| formula | space group | system | functional | remark | result |
|---|---|---|---|---|---|
| amorphous In-Ga mixed oxide with a molar In-to-Ga ratio of 1:5 | - | O atom (bonded to 3 Ga; 3.53 Å from the defect) at an O vacancy (charge +2; the missing O was bonded to 3 Ga; nearest metals Ga at 1.8 Å, Ga at 2.3 Å, Ga at 2.4 Å, Ga at 2.5 Å and In at 3.5 Å) | LAK on r2SCAN geometries | such values missed their lab check; a learned potential made the glass | ¹⁷O QCC (C_Q) 4.91 MHz |
| monoclinic HfO2 | P21/c | Ti on Hf's site next to interstitial H, net spin 0 μB at charge -1 and 1 μB at charge -2, in a metastable form at charge -2 | DD-r2SCAN | one charge is never the lowest (negative U); the pair isn't bound at some charges; such values missed their lab check | Franck–Condon shift dFC in charge state -1, from the geometry of charge state -2 1.23 eV; S (q = -1, from the q = -2 geometry) 30; energy of the effective phonon mode at charge -1, 1D configuration coordinate for the -1/-2 transition 35 meV; Franck–Condon shift dFC in charge state -2, from the geometry of charge state -1 1.25 eV; S (q = -2, from the q = -1 geometry) 28; energy of the effective phonon mode at charge -2, 1D configuration coordinate for the -1/-2 transition 39 meV |
| the intermediate in the aqueous cleavage of the Si-N bond of Si(OH)3-NHSi(OH)3 (a cluster model of silicon nitride) by H3PO4 with H3O⁺ | - | 3 further explicit waters, etchant at 1 mol/L, its parts already together, associative path; at this point: adduct | B3LYP-D4/C-PCM | - | length of the Si–N bond to the leaving group 2.021 Å |
| atomic Ir adsorbed on Al/Ir-terminated IrAl(110) precovered with 4.9 AlCl per nm² | - | 1.02 nm² surface supercell | rev-vdW-DF2 | the layer rearranges into a higher form than its reference, and a lower one may exist | d_min(Ir–Al), adsorbate Ir to surface Al 2.48 Å; shortest Ir(adsorbate)–Ir(surface) bond length 2.82 Å |